Computed values

According to HSE06, Si_C near the 4H-SiC(1-100)/SiO2 interface (site coordinated to 4 Si in the 4H-SiC layer, at a distance of 1.0 Å from interface 2) (remark: one site in one model; this method missed its lab check) has a trap energy E_T − E_V for the +1/0 transition, with E_V of 4H-SiC of 0.44 eV, a (+1/0) level below E_C of 4H-SiC of 2.70 eV, a defect level (+1/0) above E_V of a-SiO2 of 2.94 eV and a thermodynamic transition level (+1/0), energy below the conduction band minimum of amorphous SiO2 of 4.54 eV.